First-principles data

bare Mo(110), reaction [C5H7O2]* + MoCl5 → Cl* + [C5H7O2]MoCl4* at a full inhibitor layer of acetylacetone (enol) (bound by Hacac → C5H7O2* + ½ H2; 3.3 per nm²), 1.54 nm² cell by r²SCAN+rVV10 (remark: not checked against measurements) -> reaction energy (from the separated reactants to the adsorbed products) -1.68 eV
reaction Ru(acac)3* + H* → Ru(acac)2* + Hacac* on Ru(0001), Hacac: acetylacetone (enol), acac: acetylacetonate by RPBE//rev-vdW-DF2 (remark: this method puts whole depositions too far uphill; an adsorbed state has a lower form, perhaps behind a barrier) -> reaction energy (each species adsorbed separately) -0.20 eV
methyl-terminated amorphous SiO2 with residual OH (2.8 Si-CH3 and 1.4 OH per nm²), a model of SiOCH, reaction RuCpEt(CO)2 → Ru(C5H5)Et(CO)* + CO (RuCpEt(CO)2 = dicarbonyl(cyclopentadienyl)(ethyl)ruthenium) at a full inhibitor layer of bis(dimethylamino)dimethylsilane (bound by SiMe2(NMe2)2 + H* → SiC4H12N* + C2H7N; 0.7 per nm²), 1.45 nm² cell by rev-vdW-DF2//r²SCAN+rVV10 (remark: not checked against measurements; one patch of a glass that a learned potential made; the slab may have a lower form) -> reaction energy (from the separated reactants to the adsorbed products) 2.17 eV, reaction energy (from the separated reactants to the separated products) 2.10 eV